{"compound": "Y2Fe9Al8", "space_group": "R-3m", "method": "r2SCAN", "formation energy from the elements [eV atom⁻¹]": -0.32}
{"compound": "ordered K₀.₅Li₀.₅SbCl₄", "space_group": "P1̄", "method": "r2SCAN+rVV10", "formation energy from the elements [eV atom⁻¹]": -1.43}
{"compound": "Mg₂CuAu₄", "space_group": "I4/mmm", "method": "r2SCAN", "formation energy from the elements [eV atom⁻¹]": -0.34}
{"compound": "HgZr₂I₄", "space_group": "C2/m", "method": "r2SCAN+rVV10", "formation energy from the elements [eV atom⁻¹]": -0.83}
{"compound": "Li3ReH8", "space_group": "I-42m", "method": "r2SCAN", "formation energy from the elements [eV atom⁻¹]": -0.32}
{"compound": "SrCuPuS4", "space_group": "P21/m", "method": "r2SCAN", "formation energy from the elements [eV atom⁻¹]": -1.54}
{"compound": "Na₂Mg₂Fe₂(SO₄)₃(SeO₄)₃", "space_group": "R3", "method": "r2SCAN+U", "formation energy from the elements [eV atom⁻¹]": -1.63}
{"compound": "CePtH₅", "space_group": "Imm2", "method": "r2SCAN", "formation energy from the elements [eV atom⁻¹]": -0.52}
{"compound": "MgAl₂Te₂Se₂", "space_group": "C2", "method": "r2SCAN+rVV10", "formation energy from the elements [eV atom⁻¹]": -0.91}
{"compound": "SnReO₄Cl", "space_group": "Pmn2₁", "method": "r2SCAN+rVV10", "formation energy from the elements [eV atom⁻¹]": -1.61}
{"compound": "Mo2Mn4Zn3C3", "space_group": "C2/c", "method": "r2SCAN", "formation energy from the elements [eV atom⁻¹]": -0.07}
{"compound": "CrVMoO₆", "space_group": "P4₂nm", "method": "r2SCAN+U", "formation energy from the elements [eV atom⁻¹]": -2.26}
{"compound": "AuSnSe₂", "space_group": "R3̄m", "method": "r2SCAN", "formation energy from the elements [eV atom⁻¹]": -0.20}
{"compound": "Ru₂RhAl₃", "space_group": "Cmmm", "method": "r2SCAN", "formation energy from the elements [eV atom⁻¹]": -0.89}
{"compound": "Ca₄FeSn₈", "space_group": "Pmm2", "method": "r2SCAN", "formation energy from the elements [eV atom⁻¹]": -0.37}
{"compound": "HgCrIrO6", "space_group": "C2", "method": "r2SCAN", "formation energy from the elements [eV atom⁻¹]": -1.07}